[r2SCAN+rVV10] a free-standing (111) film of 5 cation layers cut from monoclinic (P21/c) Hf0.5Zr0.5O2, Hf and Zr in alternate planes, at +1.5% biaxial strain, bare (remark: not checked against measurements): average cation Bader charge in cation layer 1 from the surface (averaged over both surfaces) = 2.62 e, average cation Bader charge in cation layer 2 from the surface (averaged over both surfaces) = 2.67 e, average cation Bader charge in cation layer 3 from the surface (averaged over both surfaces) = 2.66 e
[r2SCAN+rVV10] slab model of the monoclinic HfO2 (110) surface (P21/c, free-standing, 8 cation layers), with 1 adsorbed HCl per face in a 38 Å² surface unit cell (remark: not checked against measurements): average cation Bader charge in cation layer 1 from the surface (averaged over both surfaces) = 2.60 e, average cation Bader charge in cation layer 2 from the surface (averaged over both surfaces) = 2.66 e, average cation Bader charge in cation layer 3 from the surface (averaged over both surfaces) = 2.65 e, average cation Bader charge in cation layer 4 from the surface (averaged over both surfaces) = 2.65 e
[r2SCAN+rVV10] freestanding (100)-oriented tetragonal ZrO2 (P42/nmc) thin film with a thickness of 8 cation layers, Miller indices referred to a 3.6 × 3.6 × 5.2 Å cell, NH substituted for O, 1 per 37 Å² surface cell on each side (remark: not checked against measurements; it may have no barrier to the lower form; only metastable): average cation Bader charge in cation layer 1 from the surface (averaged over both surfaces) = 2.57 e, average cation Bader charge in cation layer 2 from the surface (averaged over both surfaces) = 2.62 e, average cation Bader charge in cation layer 3 from the surface (averaged over both surfaces) = 2.68 e, average cation Bader charge in cation layer 4 from the surface (averaged over both surfaces) = 2.69 e
[r2SCAN+rVV10] Pbcn TiO2 (100) slab model (α-PbO2 prototype, 10 cation layers, no substrate), indices in the a, b, c = 4.5, 5.5, 4.9 Å setting, adsorbate-free (remark: not checked against measurements): average cation Bader charge in cation layer 1 from the surface (averaged over both surfaces) = 2.24 e, average cation Bader charge in cation layer 2 from the surface (averaged over both surfaces) = 2.35 e, average cation Bader charge in cation layer 3 from the surface (averaged over both surfaces) = 2.35 e, average cation Bader charge in cation layer 4 from the surface (averaged over both surfaces) = 2.35 e, average cation Bader charge in cation layer 5 from the surface (averaged over both surfaces) = 2.35 e
[r2SCAN+rVV10] a free-standing (100) film of 6 cation layers cut from rutile (P42/mnm) SnO2, 2×1 cell, with 2 NH3 taken up on each face per 30 Å² cell (remark: not checked against measurements): average cation Bader charge in cation layer 1 from the surface (averaged over both surfaces) = 2.52 e, average cation Bader charge in cation layer 2 from the surface (averaged over both surfaces) = 2.60 e, average cation Bader charge in cation layer 3 from the surface (averaged over both surfaces) = 2.60 e
[r2SCAN+rVV10] isolated ZnO(100) slab of 12 cation planes built from the B1 (Fm-3m) phase, nothing adsorbed on either face (remark: not checked against measurements): average cation Bader charge in cation layer 1 from the surface (averaged over both surfaces) = 1.30 e, average cation Bader charge in cation layer 2 from the surface (averaged over both surfaces) = 1.31 e, average cation Bader charge in cation layer 3 from the surface (averaged over both surfaces) = 1.32 e, average cation Bader charge in cation layer 4 from the surface (averaged over both surfaces) = 1.32 e, average cation Bader charge in cation layer 5 from the surface (averaged over both surfaces) = 1.32 e, average cation Bader charge in cation layer 6 from the surface (averaged over both surfaces) = 1.32 e
[r2SCAN+rVV10] isolated AlN(110) slab of 16 cation planes built from the B1 (Fm-3m) phase, nothing adsorbed on either face (remark: not checked against measurements): average cation Bader charge in cation layer 1 from the surface (averaged over both surfaces) = 2.29 e, average cation Bader charge in cation layer 2 from the surface (averaged over both surfaces) = 2.46 e, average cation Bader charge in cation layer 3 from the surface (averaged over both surfaces) = 2.47 e, average cation Bader charge in cation layer 4 from the surface (averaged over both surfaces) = 2.47 e, average cation Bader charge in cation layer 5 from the surface (averaged over both surfaces) = 2.47 e, average cation Bader charge in cation layer 6 from the surface (averaged over both surfaces) = 2.47 e
[r2SCAN+rVV10] free-standing (11-20) film of 8 cation layers cut from hexagonal (P-3m1) La2O3, indices in the a, b, c = 3.9, 3.9, 6.1 Å setting, adsorbate-free (remark: not checked against measurements): average cation Bader charge in cation layer 1 from the surface (averaged over both surfaces) = 2.03 e, average cation Bader charge in cation layer 2 from the surface (averaged over both surfaces) = 2.08 e, average cation Bader charge in cation layer 3 from the surface (averaged over both surfaces) = 2.08 e, average cation Bader charge in cation layer 4 from the surface (averaged over both surfaces) = 2.08 e
[r2SCAN+rVV10] free-standing wz-GaN(10-10) (bulk space group P6_3mc, thickness of 6 cation layers), 2×1 supercell, 2 H2O adsorbed on each surface per 33 Å² cell (remark: not checked against measurements): average cation Bader charge in cation layer 1 from the surface (averaged over both surfaces) = 1.68 e, average cation Bader charge in cation layer 2 from the surface (averaged over both surfaces) = 1.62 e, average cation Bader charge in cation layer 3 from the surface (averaged over both surfaces) = 1.62 e
[r2SCAN+rVV10] 6-cation-layer CeO2(111) slab (fluorite, Fm-3m) in vacuum, nothing adsorbed on either face (remark: not checked against measurements): average cation Bader charge in cation layer 1 from the surface (averaged over both surfaces) = 2.37 e, average cation Bader charge in cation layer 2 from the surface (averaged over both surfaces) = 2.39 e, average cation Bader charge in cation layer 3 from the surface (averaged over both surfaces) = 2.39 e
[r2SCAN+rVV10] isolated slab of 6 cation layers cleaved from bulk α-Ga2O3 (corundum, R-3c) along the (0001) plane, 2 adsorbed H2O per face per 22 Å² surface unit cell, indices based on a 5.0 × 5.0 × 13.4 Å unit cell (remark: not checked against measurements): average cation Bader charge in cation layer 1 from the surface (averaged over both surfaces) = 1.95 e, average cation Bader charge in cation layer 2 from the surface (averaged over both surfaces) = 1.98 e, average cation Bader charge in cation layer 3 from the surface (averaged over both surfaces) = 1.97 e